Task: estimate the TPSS result for the (110) CsAuTe2Se surface [C2/c, No. 15] (11.6 Å slab).
Answer: ionisation energy 3.94 eV

Q: What does DFT-PBEsol give for the point defect He_i⁰ in KInW2O8 [P-3m1, No. 164] (36-site supercell, all Δμ = 0 relative to the elemental phases)?
A: The defect formation energy is 0.08 eV.

Q: What does hybrid DFT (HSE06) give for Co2AlSiGe2 [P-4m2, No. 115]?
A: The density of states within about 0.4 eV of the Fermi energy is 0.337 states/eV per atom.

Q: What does hybrid DFT (HSE06) give for the (100) surface of Al5NP3As [Imm2] (3.8 Å film)?
A: The computed energy band gap is 1.98 eV.

Q: What does hybrid DFT (HSE06) give for the point defect v_Al⁰ in LaZnAl [C2/m, No. 12] (24-atom host supercell)?
A: The density of states within about 0.4 eV of the Fermi energy is 0.485 states/eV per atom.

Q: What does hybrid DFT (HSE06) give for the (100) IrPt8 surface [I4/mmm, No. 139] (8.3 Å slab)?
A: The density of states within about 0.2 eV of the Fermi energy is 1.198 states/eV per atom.

Task: estimate the DFT-PBEsol result for the point defect Va_O⁰ (site 1 of 3) in BeV2O6 [C2, No. 5] (36-site supercell, all Δμ = 0 relative to the elemental phases).
Answer: defect formation energy 3.81 eV

Q: What does hybrid DFT (HSE06) give for the point defect v_Mn⁰ in MgMnSn4 [Fmmm, No. 69] (24-atom host supercell)?
A: The density of states within about 0.4 eV of the Fermi energy is 0.428 states/eV per atom, the DOS spin polarization near EF is -2.85 %, the total magnetic moment per cell is 3.447 Bohr magnetons and the maximum spin magnetic moment on a single atom is 4.127 Bohr magnetons.